DFT results

Q: What does GGA-PBEsol give for GeSiCSn (space group Pmm2) (at 5 GPa)?
A: The lattice constant a is 3.100 Å, the lattice constant b is 4.001 Å, the lattice constant c is 5.489 Å, the density is 5.645 g/cm³, the mean distance to the nearest neighbour is 2.076 Å and the shortest distance from Sn to its first shell of neighbours is 2.219 Å.

Task: estimate the GGA-PBEsol result for GeLiPb (space group No. 194).
Answer: lattice constant a 5.010 Å, lattice constant c 6.082 Å, density 7.205 g/cm³ and mean distance to the nearest neighbour 2.942 Å